Computed values

- bare Mo(110), reaction Ru(tmm)(CO)3 → Ru(tmm)(CO)2* + CO* (Ru(tmm)(CO)3 = tricarbonyl(trimethylenemethane)ruthenium) at a full inhibitor layer of aniline (bound by aniline → C6H6N* + ½ H2; 2.6 per nm²), 1.54 nm² cell, gas at 10 Pa: transition-state theory on r²SCAN+rVV10 (remark: not checked against measurements; from a constrained structure, not a true saddle; the inhibitors move aside, over an unknown barrier; the product can fall back, so it assumes a further step that takes 1 s; the top may be a constrained point on the way into the layer; with estimated vibrations) log10 of the site-normalised net rate (s⁻¹) at 150 °C, parallel reactions not considered -11.0, log10 of the site-normalised net rate (s⁻¹) at 250 °C, parallel reactions not considered -11.8, log10 of the site-normalised net rate (s⁻¹) at 350 °C, parallel reactions not considered -12.4
- gaseous MoCpCl(CO), name: carbonylchloro(cyclopentadienyl)molybdenum: B2GP-PLYP-D3(BJ)//ωB97X-D3(BJ) (remark: not checked against measurements) vertical IP 7.32 eV, EA_vert 1.42 eV, EA (adiabatic) 1.73 eV, vertical detachment energy of the anion 2.03 eV